Computed values

1. ZnO(100) surface (Pnma), t_film = 14.2 Å: r²SCAN surface formation energy 0.90 J/m2